1. OSSrZn [P6₃mc, No. 186]: r2SCAN elastic stiffness C11 121 GPa, elastic stiffness C12 54.0 GPa, elastic stiffness C13 47.3 GPa, elastic stiffness C33 96.6 GPa, elastic stiffness C44 35.6 GPa
2. magnesium mercury cadmium telluride (MgHg₂CdTe₄) [I-42m, No. 121]: r2SCAN+rVV10 elastic stiffness C11 52.0 GPa, elastic stiffness C12 36.8 GPa, elastic stiffness C13 36.4 GPa, elastic stiffness C33 51.0 GPa, elastic stiffness C44 18.9 GPa, elastic stiffness C66 19.4 GPa
3. holmium platinum silicide (HoPtSi) [Pnma, No. 62]: r2SCAN elastic stiffness C11 209 GPa, elastic stiffness C12 81.1 GPa, elastic stiffness C13 94.7 GPa, elastic stiffness C22 261 GPa, elastic stiffness C23 133 GPa, elastic stiffness C33 233 GPa
4. yttrium carbide (YC) [C2/m, No. 12]: r2SCAN+rVV10 elastic stiffness C44 37.1 GPa, elastic stiffness C55 33.5 GPa, elastic stiffness C66 28.4 GPa, elastic stiffness C15 -7.5 GPa, elastic stiffness C25 1.3 GPa, elastic stiffness C35 -1.4 GPa
5. GaZrBr7 [Pc]: r2SCAN+rVV10 elastic stiffness C46 0.1 GPa
6. lanthanum indium silicide (La₂In₃Si₂) [C2/m, No. 12]: r2SCAN elastic stiffness C44 55.6 GPa, elastic stiffness C55 38.7 GPa, elastic stiffness C66 40.5 GPa, elastic stiffness C15 2.7 GPa, elastic stiffness C25 -6.2 GPa, elastic stiffness C35 5.0 GPa
7. strontium calcium gold silicide (SrCaAuSi₃) [Fmmm, No. 69]: r2SCAN elastic stiffness C44 32.8 GPa, elastic stiffness C55 71.6 GPa, elastic stiffness C66 38.6 GPa
8. Cl₅O₆Si₂Y₃ [C2/m, No. 12]: r2SCAN elastic stiffness C46 1.0 GPa